DFT results

crystal, space group, functional, remark, formation energy referenced to the Pmc21 phases of Zr2CoGe and Ti2CoGe [meV per atom]
CoTiZrGe, "Pmc2_1, no. 26", PBEsol, doubtful: the cell and its end members may not have kept one structure, 23.00